At the SCAN+rVV10 level, SSe7TaW3 [P3m1, No. 156] (uniaxial strain ∥ [11-20]: -1.5%) shows a density of states within about 0.4 eV of the Fermi energy of 0.203 states/eV per atom.
At the HSEsol level, TiFe6Ge4Si2 [P6/mmm] (remark: doubtful: the run may have ended in a false, metastable or unconverged electronic or spin state) shows a density of states within about 0.4 eV of the Fermi energy of 0.331 states/eV per atom and a maximum spin magnetic moment on a single atom of 2.633 Bohr magnetons.
At the HSE06+D3(BJ) level, Mo3NbS2Se6 [P3m1, No. 156] shows a density of states within about 0.4 eV of the Fermi energy of 0.159 states/eV per atom.
At the GGA-PBEsol level, silver aluminum fluoride (Ag3AlF8) [C222, No. 21] (uniaxial strain ∥ [100]: -1%) shows a density of states within about 0.4 eV of the Fermi energy of 0.515 states/eV per atom, an energy relative to the unstrained structure of 0.267 meV per atom and a uniaxial stress (tension positive) of -0.275 GPa.
At the rVV10 level, S2Se2TiW [P-3m1, No. 164] ((0001) in-plane biaxial strain of +0.5%) shows a density of states within about 0.4 eV of the Fermi energy of 0.312 states/eV per atom, an energy relative to the unstrained structure of 0.657 meV per atom and a direction-averaged in-plane stress σ_ip (positive for tension) of 1.005 GPa.
At the BEEF-vdW level, intermetallic Fe6Pt5Ni [Immm, No. 71] ((100) in-plane biaxial strain of +2%) shows a density of states within about 0.4 eV of the Fermi energy of 0.727 states/eV per atom, a spin polarization near the Fermi level of -40.54 % and a maximum spin magnetic moment on a single atom of 2.859 Bohr magnetons.
According to LDA, UMo2 [Cmcm] has a density of states within about 0.4 eV of the Fermi energy of 1.839 states/eV per atom.
According to r²SCAN, intermetallic MnGaSn [I4/mmm, No. 139] (FM ordering) has a density of states within about 0.4 eV of the Fermi energy of 0.438 states/eV per atom, a spin polarization near the Fermi level of -30.07 % and a maximum spin magnetic moment on a single atom of 3.626 Bohr magnetons.